Simulation summary

Crystal  Space group  Case  Functional  Remark  Result
(100)-oriented AlW surface  P4/nmm  t_film = 13.0 Å  r2SCAN+SOC  -  density of states within about 0.2 eV of the Fermi level 0.520 states/eV per atom
Ti2Pt3S5Se5  P3m1  neutral S vacancy (site 2 of 5), 45-atom cell  HSE06+D3(BJ)  doubtful: the average over energy may be far from the value at the Fermi level itself, and can even change the other way  density of states within about 0.4 eV of the Fermi level 0.174 states/eV per atom
(110)-oriented Sc6N5 surface  C2/m  t_film = 9.1 Å  r²SCAN  -  surface energy 2.2 J/m2
Al2ZrSc9  P4/mmm  neutral Al-on-Sc antisite defect (AlSc) (site 1 of 4), calculated in a cell of 24 atoms  r²SCAN  -  mean outward shift of the defect site's first shell of neighbours -0.044 Å; largest shift of a host atom 0.067 Å
Ga3In3N3PAs2  P1  -  HSE06  doubtful: it includes the strain energy of another functional's geometry  formation energy 0.0 eV/atom
Al2Cu2Pt3  R3m  -  WC  -  density of states within about 0.4 eV of the Fermi level 0.450 states/eV per atom
ordered BaMg2Sn1.5Ge0.5  P-4m2  neutral Sn vacancy (VSn) (5-fold site), supercell size: 30 atoms, reference: pure elements  r²SCAN  -  formation energy 2.0 eV
(001)-oriented LaCaSe2 surface  I4_1/amd  t_film = 14.8 Å  HISS  doubtful: it includes the strain energy of another functional's geometry  surface energy 0.5 J/m2
(001)-oriented LaCa2SbO6 surface  P2_1/c  t_film = 8.2 Å  GGA-PBEsol  doubtful: the cells may differ in a second way, such as a distortion that only some of them made, so their differences needn't come from the stated change  electron affinity 1.6 eV
ZrHf2C3  C2/m  neutral C vacancy (VC) (next to 3 Hf and 3 Zr), supercell size: 24 atoms, reference: pure elements  HSE06  doubtful: it includes the strain energy of another functional's geometry  formation energy 1.4 eV
CuBC4N4  P-43m  Mn substituting for Cu, 1 in 4  PBEsol+SOC  -  net spin moment of the cell 3.999 μB; largest spin moment on one atom 3.458 μB; largest orbital moment on one atom, in size 0.025 μB
TiPbO3  P2_1/m  Sb-on-Pb substitution (SbPb), sublattice concentration 1/6  HSE06  -  lattice constant a 6.239 Å; lattice constant b 3.840 Å; lattice constant c 6.763 Å; mean distance from the doped site to its 5 nearest neighbours 2.317 Å; change in volume per atom -0.615 %
hexagonal TaB2  -  -  SOGGA  -  density of states within about 0.4 eV of the Fermi level 0.326 states/eV per atom
LaHBr2  P63/mmc  sheet, 3 layers  HSE06+D3  -  cleavage energy 0.2 J/m2
In2SiO5  P-1  -  SevenNet-0 (machine-learned potential)  -  shear modulus (Hill average) 53.36 GPa; Young's modulus (Hill average) 138.8 GPa; Poisson's ratio (Hill average) 0.301
Co3Ti  P6_3/mmc  -  LDA  -  density of states within about 0.4 eV of the Fermi level 1.545 states/eV per atom; spin polarisation near the Fermi level -10.21 %; largest spin moment on one atom 0.265 μB